Within r²SCAN, a Se-for-P substitution in zinc-blende InP (charge +1) is found to have a Se displacement from the ideal lattice site of 0.00 angstrom.